Calculated properties

With LDA, we obtain for chalcopyrite MgSiAs2 (I-42d) (-3% biaxial strain in the (110) plane) an energy difference ΔE with respect to the unstrained lattice of 12.33 meV per atom and a mean in-plane stress σ$_{∥}$ (positive = tensile) of -2.734 GPa.

Calculations on TaZrWMo (P4mm) with PET-OMat-S (machine-learned potential) yield a lowest optical phonon frequency at Γ (imaginary shown as negative) of 103.3 cm^-1.

Calculations on VNbTa$_{4}$N$_{6}$ (P$\bar{6}$, no. 174) with HSE06 yield an atomic volume of 10.9 Å³/atom.

With r2SCAN, we obtain for AlCoSi (P4/nmm, no. 129) a D(E) averaged from about 0.4 eV below to about 0.4 eV above E$_{F}$ of 0.486 states/eV per atom and a maximum phonon frequency at Γ (simulation cell) of 466.0 cm^-1.

Calculations on Ni$_{10}$PtFe (C2/m, no. 12) (-2.4% uniaxial strain along [010], other dimensions held) with PBEsol (remark: without LO-TO splitting) yield a highest-frequency Γ mode without LO–TO splitting of 317 cm^-1.

Calculations on Mg2ZnCo2O5 (Imm2) with HSE06 yield a magnetic moment of 0.60 μ_B/atom.

Calculations on Sn$_{2}$GeS$_{3}$Se$_{3}$ (P3m1, no. 156) with r²SCAN+D3(BJ)-ATM yield a theoretical E$_{gap}$ of 0.45 eV.

With rVV10, we obtain for YLu2F3Br6 (C2/m) (+1% uniaxial strain along [001]) an atomic volume of 27.7 Å³/atom.

Calculations on Hg$_{3}$Pb$_{2}$Te$_{5}$ (I$\bar{4}$m2, no. 119) (on the lattice of Cd2Hg3Te5) with r2SCAN yield a theoretical smallest valence-to-conduction band gap at the same k-point of 0.828 eV.

Calculations on Pd$_{4}$Se (P$\bar{4}$2$_{1}$c, no. 114) (+1.2% uniaxial strain along [001]) with r2SCAN yield an atomic volume of 15.9 Å³/atom.

With BLYP+D3(BJ), we obtain for AlGaNP (Pmc2$_{1}$, no. 26) a theoretical E$_{gap}$ of 0.35 eV.

With r2SCAN, we obtain for ZnAu$_{2}$AsS$_{4}$ (I$\bar{4}$2m, no. 121) a mass density of 6.274 g/cm3, an avg. NN distance r$_{NN}$ of 2.390 Å, an a-axis lattice constant of 5.496 Å, a unit cell dimension c of 11.61 Å and an avg. NN distance at the Au site (4 neighbors) of 2.479 Å.

Calculations on WTa$_{2}$CN$_{2}$ (Pm, no. 6) with r²SCAN+SOC yield a D(E) averaged from about 0.2 eV below to about 0.2 eV above E$_{F}$ of 0.131 states/eV per atom.

With BEEF-vdW, we obtain for ZnMn$_{2}$Y (R3m, no. 160) an atomic volume of 17.3 Å³/atom.

Calculations on NaAsTe$_{2}$ (R3m, no. 160) with r2SCAN yield a directional harmonic mean hole mass ⟨1/m$_{h}$*⟩⁻¹ of 0.568 mₑ.

Calculations on Mg$_{2}$SeTe (I$\bar{4}$2d, no. 122) with SCAN+rVV10 yield a ΔH$_{f}$ of -1.19 eV/atom.

With AM05, we obtain for ZnCuLa$_{2}$N (P4/mmm, no. 123) an atomic volume of 20.1 Å³/atom.

Calculations on Al$_{5}$GaSbAs$_{5}$ (P3m1, no. 156) (-3% biaxial strain in the (0001) plane) with HSE06 yield a theoretical E$_{gap}$ of 0.80 eV.

Calculations on CuPt-ordered Ga$_{2}$PAs (-0.5% biaxial strain in the (0001) plane) with HSE06 yield a theoretical smallest valence-to-conduction band gap at the same k-point of 1.948 eV. As measured, GaP0.5As0.5 (alloy, F-43m) has a smallest direct gap of 2.04 eV (polycrystal, 1e+17 carriers per cm³, 300 K, electroreflectance).

With HSE06, we obtain for InKO$_{2}$ (P6$_{3}$/mmc, no. 194) (+2% biaxial strain in the (11-20) plane) a theoretical smallest valence-to-conduction band gap at the same k-point of 3.579 eV, an energy difference ΔE with respect to the unstrained lattice of 6.665 meV per atom and a mean in-plane stress σ$_{∥}$ (positive = tensile) of 3.578 GPa.

With r2SCAN, we obtain for WLu$_{2}$O$_{6}$ (I$\bar{4}$2m, no. 121) a lowest optical phonon frequency at Γ (imaginary shown as negative) of 67.75 cm^-1.

With vdW-DF, we obtain for Mg$_{4}$CaSrP$_{2}$As$_{2}$ (Cm, no. 8) an atomic volume of 24.5 Å³/atom.

With r2SCAN, we obtain for RhAsSe (P2$_{1}$3, no. 198) (on the lattice of RhAsTe) an avg. NN distance r$_{NN}$ of 2.513 Å and an avg. NN distance at the Se site (4 neighbors) of 2.599 Å.

Calculations on ZnNiPdCa$_{2}$ (Imm2, no. 44) (+1.5% biaxial strain in the (001) plane) with r²SCAN+rVV10 yield an atomic volume of 20.1 Å³/atom.